DFT results

[r2SCAN+rVV10] F-43m GaP(110) on R-3m RbDyO2(10-14): work of separation per unit area = 0.674 J m-2, shortest film–substrate distance = 1.92 Å, interface dipole Δ = 3.17 eV
[r2SCAN+rVV10] SrSe (100) (Fm-3m) on top of Ca4Al6O13 (100) (I-43m): work of separation per unit area = 0.945 J m-2, shortest film–substrate distance = 2.38 Å, interface dipole Δ = 0.910 eV
[r2SCAN+rVV10] MoTe2 (2L) (remark: this method failed a lab check: work of separation): separation energy per unit area = 0.359 J m-2
[r2SCAN+rVV10] HfTe2 (0001) (P-3m1) on top of ZrRu (111) (Pm-3m): work of separation per unit area = 1.85 J m-2, shortest film–substrate distance = 2.64 Å, contact potential difference V_CPD = 0.769 eV